Simulation summary

According to HISS, an Au atom occupying a Si lattice site in β-Si3N4 (spin state with total moment 1 μB for defect charge 0 and 0 μB for defect charge -1) (remark: the spin is unsure) has a total mass-weighted distortion ΔQ (0/-1) of 1.93 amu^½ Å and a maximum ionic displacement between the 0 and -1 charge states of 0.16 Å.
According to DFT-r2SCAN, an unsupported (0001) film with a thickness of 1.11 nm, made of MoP (P-6m2) (7 atomic layers, Mo-terminated on both sides, T = 300 K, transport along [1-100]) (remark: not checked against measurements) has a ballistic conductance per unit width for a Fermi level shift of -0.2 eV of 11.7 G₀/nm, a ballistic conductance per unit width for a Fermi level shift of -0.1 eV of 10.5 G₀/nm, a ballistic conductance per unit width for a Fermi level shift of +0.1 eV of 6.85 G₀/nm and a ballistic conductance per unit width for a Fermi level shift of +0.2 eV of 8.46 G₀/nm.